First-principles data

PET-OMat-S (machine-learned potential) gives Hf2Cu2PbSiAs2 in P-4m2 a second-order elastic constant C44 of 45.63 GPa, an isotropic Poisson ratio (VRH) of 0.314, a speed of sound (longitudinal, polycrystalline) of 4.235 km s⁻¹, a shear sound speed (polycrystalline) of 2.204 km s⁻¹ and a Debye temperature from elastic wave velocities of 282.4 K.
rigid-ion Morse (force field) predicts that TiSn2O6 in P-31m has a second-order elastic constant C44 of 122.6 GPa, an isotropic Poisson ratio (VRH) of 0.270, a speed of sound (longitudinal, polycrystalline) of 7.549 km s⁻¹, a shear sound speed (polycrystalline) of 4.235 km s⁻¹ and a Debye temperature from elastic wave velocities of 625.1 K.
optPBE-vdW gives Sc3Ga in Pm-3m a second-order elastic constant C44 of 41.43 GPa, an isotropic Poisson ratio (VRH) of 0.263, a speed of sound (longitudinal, polycrystalline) of 5.276 km s⁻¹, a shear sound speed (polycrystalline) of 2.990 km s⁻¹ and a Debye temperature from elastic wave velocities of 358.9 K.
DFT (PBEsol) predicts that face-centered cubic Ti has a second-order elastic constant C44 of 59.83 GPa, an isotropic Poisson ratio (VRH) of 0.350, a speed of sound (longitudinal, polycrystalline) of 5.875 km s⁻¹, a shear sound speed (polycrystalline) of 2.820 km s⁻¹ and a Debye temperature from elastic wave velocities of 369.9 K. Experiment gives Ti (P63/mmc) a Poisson's ratio of 0.34 (>99% purity), a longitudinal speed of sound of 6.1 km/s (isotropic), a transverse speed of sound of 3.11 km/s (polycrystal, 293 K) and a Debye temperature of 430 K (approximate value).
SevenNet-l3i5 (machine-learned potential) gives Hf4Pd5In in P4/mmm a second-order elastic constant C44 of 14.30 GPa, an isotropic Poisson ratio (VRH) of 0.439, a speed of sound (longitudinal, polycrystalline) of 3.429 km s⁻¹, a shear sound speed (polycrystalline) of 1.131 km s⁻¹ and a Debye temperature from elastic wave velocities of 144.6 K.
SevenNet-l3i5 (machine-learned potential) gives Ta6NiAs2 in P-62m a second-order elastic constant C44 of 53.40 GPa, an isotropic Poisson ratio (VRH) of 0.394, a speed of sound (longitudinal, polycrystalline) of 4.252 km s⁻¹, a shear sound speed (polycrystalline) of 1.778 km s⁻¹ and a Debye temperature from elastic wave velocities of 234.3 K.
PET-MAD-S 1.6 (machine-learned potential) gives BaSbTe2F in P4/mmm a second-order elastic constant C44 of 13.43 GPa, an isotropic Poisson ratio (VRH) of 0.286, a speed of sound (longitudinal, polycrystalline) of 3.730 km s⁻¹, a shear sound speed (polycrystalline) of 2.041 km s⁻¹ and a Debye temperature from elastic wave velocities of 214.8 K.
DFT (r2SCAN) gives Cu3Au-type ZrPt3 a second-order elastic constant C44 of 128.7 GPa, an isotropic Poisson ratio (VRH) of 0.299, a speed of sound (longitudinal, polycrystalline) of 4.779 km s⁻¹, a shear sound speed (polycrystalline) of 2.561 km s⁻¹ and a Debye temperature from elastic wave velocities of 335.8 K.